Calculated properties

DD-PBE0 gives the chlorine-on-oxygen substitutional defect in InGaZnO₄ (amorphous, 270 K/ps cooling) (fourfold O site in the pristine host, with Ga at 1.84 Å, Zn at 2.05 and 2.18 Å, and In at 2.14 Å) (remark: a learned potential made the glass; not checked against measurements; one site in one model) a reaction energy for filling the oxygen vacancy with ½Cl₂ (charge state 0 → +1, Fermi level at the CBM, negative if favorable) of -1.00 eV and a reaction energy for filling the oxygen vacancy with ½Cl₂ (charge state +2 → +1, Fermi level at the CBM, negative if favorable) of -2.97 eV.